Simulation summary

When ScHfInN [P-3m1] is calculated with DFT (PBEsol), the incompressibility is 128 GPa. When omeiite (OsAs2) [Pnnm] is calculated with r2SCAN meta-GGA, the incompressibility is 181 GPa. When (BF3)(PF3) [P1] is calculated with r²SCAN+rVV10, the incompressibility is 9 GPa. When GaSb3O6 [P21/c] is calculated with r²SCAN+rVV10, the incompressibility is 32 GPa. When Zr3Nb2Ge3 [P63/mcm] is calculated with r2SCAN meta-GGA, the incompressibility is 148 GPa. We ran DFT-LDA on LaAsO [Cmcm] and found that its incompressibility is 81 GPa. When RuAlB [Cmcm] is calculated with r2SCAN meta-GGA, the incompressibility is 224 GPa. We ran r²SCAN+U on Cu2MoO4 [R-3] and found that its incompressibility is 45 GPa. When cinnabar HgTe [P3121] is calculated with r2SCAN meta-GGA, the incompressibility is 13 GPa. In experiments on HgTe (F-43m), the bulk modulus is 45.5 GPa. When Hf4B2BiS [P-6m2] is calculated with r2SCAN meta-GGA, the incompressibility is 133 GPa. When ZnAl2GeN4 [I-42m] is calculated with r2SCAN meta-GGA, the incompressibility is 200 GPa. We ran r2SCAN meta-GGA on hexagonal Mn2P and found that its incompressibility is 111 GPa.